Simulation summary

At the rev-vdW-DF2 level, Al(N(CH3)2)3 adsorbed on Al-terminated RuAl(100) precovered with 2.5 (Cp) per nm² (1.61 nm² cell) shows an adsorbate net charge from Bader charge analysis of -0.43 e, a change in work function due to adsorption of 0.02 eV and a maximum harmonic vibrational wavenumber of the adsorbate of 3083 1/cm.